DFT results

r2SCAN+rVV10 run on Ge,Sn-codoped polar orthorhombic ZrO2 (Pca2₁) with 3.12% Ge and 3.12% Sn on the cation sites, stress-free, one quasi-random Zr30GeSnO64 cell finished: effective coordination number of Ge = 5.5, mean bond length of Ge = 1.921 Å, effective coordination number of Zr = 6.6, mean bond length of Zr = 2.140 Å, effective coordination number of Sn = 6.2, mean bond length of Sn = 2.099 Å
r2SCAN+rVV10 run on a (100) superlattice of anatase TiO2 and GeO2, 2 and 2 cation planes in turn, stress-free, space group Pmna (remark: not checked against measurements) finished: effective coordination number of Ge = 6, largest displacement of Ge from its ideal site = 0.03 Å, largest displacement of O from its ideal site = 0.05 Å